Crystal & Symmetry & Method & Remark & Mixing energy relative to YBiS and YPS in the P4/nmm structure [meV atom⁻¹] \\
\hline
Y4BiP3S4 & I-42m & SG4 & doubtful: the cell and its end members may not have kept one structure & 11.96 \\